Simulation summary

RhCo3Ag3Pt (P-4m2) was studied in MACE-MPA-0 (machine-learned potential), where its C44 equals 66.78 GPa and its Poisson's ratio (Voigt–Reuss–Hill average) equals 0.372.

FeCo2Ni9 (P4/mmm) (at 4 GPa) was studied in r²SCAN, where its C44 equals 145.1 GPa and its largest local magnetic moment (spin contribution) equals 3.168 Bohr magnetons.